When Au substituting for Zn in Ca2Ag5Zn2 (P4/mmm) (1 in 8) is calculated with HSE12s, the density of states within about 0.4 eV of the Fermi energy is 0.344 states/eV per atom.
We ran r2SCAN+rVV10 on a Pd atom occupying a Ti lattice site in 1T-titanium(IV) sulfide (site fraction 1/9) and found that its a-axis lattice constant is 3.407 Å, its c lattice constant is 5.757 Å, its average bond length at the dopant site (6 nearest neighbors) is 2.411 Å and its lattice volume change on a per-atom basis is 0.111 %.